| Compound | Space group | Functional | Optical dielectric constant (real part, 633 nm) | Dielectric loss factor ε″ at 633 nm wavelength |
|---|---|---|---|---|
| Ca$_{4}$ZnIn | C2/c | r2SCAN meta-GGA | -11 | 11 |
| Sc$_{6}$Cu$_{2}$Zn | Immm | r2SCAN meta-GGA | -5.3 | 15 |
| Ni$_{4}$CuN | C2/c | r2SCAN meta-GGA | -4.2 | 19 |
| YPt$_{8}$P$_{2}$ | C2/m | r2SCAN meta-GGA | -2.9 | 22 |
| Ca$_{2}$La$_{2}$Pd$_{3}$ | R$\bar{3}$m | r2SCAN meta-GGA | -4.8 | 13 |
| LaY$_{5}$Cu$_{4}$ | P4/mmm | r2SCAN meta-GGA | -6.0 | 11 |
| Nb$_{2}$PdIn | Pmma | r2SCAN meta-GGA | -1.3 | 22 |
| Ta$_{4}$Ni$_{9}$Cu$_{3}$ | Pmm2 | r2SCAN meta-GGA | 9.2 | 26 |
| Sr$_{3}$NiGa$_{10}$ | Pmmm | r2SCAN meta-GGA | 1.8 | 20 |
| YZr2Zn3 | P4/mmm | r2SCAN meta-GGA | 6.6 | 23 |
| Zr$_{3}$Be$_{2}$B$_{4}$ | C2/m | r2SCAN meta-GGA | 2.6 | 9.6 |
| Nb$_{10}$Ge$_{6}$N | P$\bar{3}$1m | r2SCAN meta-GGA | -1.8 | 25 |